CsV4O8 (Cm) | PBE+U | total magnetic moment per atom: 0.39 μB per atom